First-principles data

## Co<sub>2</sub>YB<sub>2</sub> in I4/mmm, tetragonal, grain-boundary-free, perfectly rough surfaces (p = 0), orientationally averaged
r²SCAN+SOC + a Boltzmann size-effect model results
remark: not checked against measurements; its bulk resistivity comes from a calculation that missed its lab check
line resistivity at 295 K (5 nm CD, aspect ratio 1): 44.7 uOhm cm
line resistivity at 295 K (10 nm CD, aspect ratio 1): 28.5 uOhm cm
line resistivity at 295 K (20 nm CD, aspect ratio 1): 20.3 uOhm cm
line resistivity at 295 K (50 nm CD, aspect ratio 1): 15.6 uOhm cm